DFT results

| Crystal | Symmetry | Case | Theory | Remark | Result |
|---|---|---|---|---|---|
| L10 CuAu(101) | #123 | 15.5 Å film | r²SCAN+SOC | doubtful | density of states within about 0.2 eV of the Fermi energy 0.284 states/eV per atom |
| Au3LaSr(001) | #63 | 4.6 Å film | HSE06 hybrid DFT | doubtful: it includes the strain energy of another functional's geometry | specific surface energy 0.79 J/m² |
| Rb2TiCl4Br2 | I4/mmm | (100) surface, 7.1 Å film | HISS | doubtful: it includes the strain energy of another functional's geometry | specific surface energy 0.08 J/m² |
| cinnabar-type mercuric oxide | - | Fe at the Hg position, 1 in 12 | r²SCAN+rVV10 | - | lattice parameter a 3.499 Å; cell length c 8.607 Å; average of the 2 shortest interatomic distances from the doping site 1.871 Å; change in average atomic volume -3.536 % |
| Ag5Au4 | #139 | - | DFT-LDA | - | density of states within about 0.2 eV of the Fermi energy 0.273 states/eV per atom |
| ZnHgBe2Te4(11-20) | #156 | 10.4 Å film | HISS | - | ionisation energy 5.72 eV |
| La4AsTe3 | #166 | neutral Te vacancy (site 1 of 2), 32-atom cell, from the pure elements | HSE06 hybrid DFT | doubtful: it includes the strain energy of another functional's geometry | energy of formation 4.23 eV |
| KH2CoPO5 | Pmn21 | neutral K vacancy, 40-atom cell | r2SCAN meta-GGA | - | mean outward relaxation of the nearest neighbours around the defect 0.044 Å; max. displacement of host atoms 0.330 Å |
| Ga9Ag2Mg3(100) | #12 | 12.0 Å film | r²SCAN+SOC | doubtful | density of states within about 0.2 eV of the Fermi energy 0.316 states/eV per atom |
| SnAlAgSe4 | #82 | As at the Se position, 1 in 20 | r²SCAN+D3(BJ)-ATM | - | total magnetic moment per cell 1 Bohr magnetons; largest local spin magnetic moment μ_spin 0.400 Bohr magnetons |
| CuRhTi6(100) | #139 | 4.3 Å film | DFT (PBEsol) | - | specific surface energy 1.97 J/m² |
| In4Cu2Sr3(110) | #12 | 17.2 Å film | vdW-DF3-opt2 | doubtful: the cells may differ in a second way, such as a distortion that only some of them made, so their differences needn't come from the stated change | work function 3.40 eV |